Simulation summary

Q: What does r2SCAN+rVV10 give for a rocksalt (RS) Al0.67Sc0.33N supercell with 18.8 substitutional Mg atoms per 100 cation sites and 6.25 compensating vacancies per 100 N sites (stress-free, one quasi-random Al23Sc16Mg9N45 cell) (remark: this method missed its lab check)?
A: The energy relative to the wurtzite phase is -64.9 meV per formula unit.

Task: estimate the HSE06 on r2SCAN+rVV10 geometries result for zinc blende AlN with La on 25% of the cation sites (stress-free, one quasi-random Al36La12N48 cell) (remark: not checked against measurements).
Answer: energy relative to the wurtzite phase -58.7 meV per formula unit

Task: estimate the HSE06 on r2SCAN+rVV10 geometries result for zincblende Ga0.75Sc0.25N doped with O on 6.25% of anion sites and compensated by vacancies on 2.08% of cation sites (stress-free, one quasi-random Ga35Sc12N45O3 cell) (remark: not checked against measurements).
Answer: energy relative to the wurtzite phase 55.3 meV per formula unit

Q: What does r2SCAN+rVV10 give for a rocksalt (RS) AlN supercell with 18.8 substitutional Ca atoms per 100 cation sites and 6.25 compensating vacancies per 100 N sites (stress-free, one quasi-random Al39Ca9N45 cell) (remark: this method missed its lab check)?
A: The energy relative to the wurtzite phase is 259.0 meV per formula unit.

Task: estimate the HSE06 on r2SCAN+rVV10 geometries result for zinc blende ZnO doped with 33.3% Cd on the cation sites (stress-free, one quasi-random Zn32Cd16O48 cell) (remark: not checked against measurements).
Answer: energy relative to the wurtzite phase 20.6 meV per formula unit

Q: What does r2SCAN+rVV10 give for GaN in the flat-layer P6_3/mmc-type hexagonal structure (planarity imposed), with Ca on 25% and Ta on 12.5% of cation sites (stress-free, one quasi-random Ga30Ca12Ta6N48 cell) (remark: not checked against measurements)?
A: The energy relative to the wurtzite phase is 215.5 meV per formula unit.

Task: estimate the HSE06 on r2SCAN+rVV10 geometries result for (Zn, Hf)-codoped AlN in the rocksalt structure (8.33% and 8.33% of cation sites, respectively) (stress-free, one quasi-random Al40Zn4Hf4N48 cell) (remark: the same calculation in r2SCAN+rVV10 missed its lab check).
Answer: energy relative to the wurtzite phase 283.2 meV per formula unit

Q: What does PBEsol give for rock salt AlN with Zr on 6.25% of the cation sites and compensating vacancies on 2.08% of the cation sites (stress-free, one quasi-random Al44Zr3N48 cell) (remark: the same calculation in r2SCAN+rVV10 missed its lab check)?
A: The energy relative to the wurtzite phase is 157.3 meV per formula unit.

Q: What does PBEsol give for (Ca, Hf)-codoped GaN in the rocksalt structure (25% and 25% of cation sites, respectively) (stress-free, one quasi-random Ga24Ca12Hf12N48 cell) (remark: the same calculation in r2SCAN+rVV10 missed its lab check)?
A: The energy relative to the wurtzite phase is 115.2 meV per formula unit.

Q: What does r2SCAN+rVV10 give for (Zn, Ti)-codoped AlN in the rocksalt structure (12.5% and 12.5% of cation sites, respectively) (stress-free, one quasi-random Al36Zn6Ti6N48 cell) (remark: this method missed its lab check)?
A: The energy relative to the wurtzite phase is 245.4 meV per formula unit.

Task: estimate the r2SCAN result for a rocksalt (RS) Al0.75Sc0.25N supercell with 6.25 substitutional Ca atoms per 100 cation sites and 2.08 compensating vacancies per 100 N sites (stress-free, one quasi-random Al33Sc12Ca3N47 cell) (remark: the same calculation in r2SCAN+rVV10 missed its lab check).
Answer: energy relative to the wurtzite phase 187.1 meV per formula unit

Q: What does r2SCAN+rVV10 give for rock salt Al0.83Sc0.17N with compensating vacancies on 4.17% of the cation sites and compensating vacancies on 4.17% of the N sites (stress-free, one quasi-random Al38Sc8N46 cell) (remark: this method missed its lab check)?
A: The energy relative to the wurtzite phase is 112.0 meV per formula unit.